First-principles data

Formula & Symmetry & System & Method & Remark & Result \\
\hline
CmOI & P4/nmm & - & HSE & - & computed layer band gap 4.62 eV \\
TbRhIn5 & P4/mmm & (001) surface, ending in 2 In over Rh and, on the other side, ending in TbIn over 2 In & r²SCAN & - & mean surface energy 0.96 J/m²; mean tensile surface stress averaged over directions 1.5 N/m \\
chalcopyrite ZnSiP2 & I-42d & Li on Zn's site & HSE & - & transition level above valence band (0/-1) 0.04 eV; transition level below conduction band (0/-1) 1.94 eV \\
ScGa$_3$N$_4$ & Cm & nitrogen on the gallium site, 2a site at (0.5, 0, 0.49) & r2SCAN with HSE06 band edges & further charges may be stable & transition level above valence band (+2/+1) 1.33 eV; transition level below conduction band (+2/+1) 2.06 eV; transition level above valence band (+1/0) 1.49 eV; transition level below conduction band (+1/0) 1.90 eV; transition level above valence band (0/-1) 2.40 eV; transition level below conduction band (0/-1) 0.99 eV \\